Computed values

Compound  Symmetry  System  Functional  Result  measured
K2NiF4-type dicalcium silicate  -  -  HSE06+BSE  n_BSE(589 nm) 1.964  Ca2SiO4 (β (larnite), P21/c): refractive index = 1.715 (at 589 nm)
FePd2Co2Pt4  Cm, #8  -  DFT-LDA  net spin moment 0.95 Bohr magnetons per atom  -
hexagonal terbium(III) oxide  -  (0001) biaxial strain, ε = +2%  PBEsol+SOC  DOS within ~0.2 eV of EF 2.590 states/eV per atom; largest on-site spin moment 5.748 μB; maximum absolute m_orb over all atomic sites 1.668 μB  -
BaO (barium oxide)  P63mc, #186  -  r2SCAN+rVV10  crystal density 5.330 g cm⁻³; mean distance to the closest neighbouring atom 2.562 Å; lattice constant a 4.453 Å; unit-cell parameter c 11.13 Å; ⟨d⟩ from the Ba site to its 4 NNs 2.593 Å  BaO (rock salt, Fm-3m): density = 6.001 g/cm³ (296 K, X-ray density)
C6H12N2O8  P-1, #2  -  HSE06+BSE  binding energy of the first direct exciton 3.836 eV; optical gap (lowest bright exciton) 4.344 eV  -
InF3 (indium fluoride)  R-3c, #167  -  GGA-PBEsol  electron band mass 0.49 m_0  -
ε-tricobalt nitride  -  (10-10) biaxial strain, ε = -0.8%  HSEsol  largest on-site spin moment 1.461 μB  -
Ga4As3Sb  P-43m, #215  -  WC  average volume per atom 24.7 Å³ per atom  -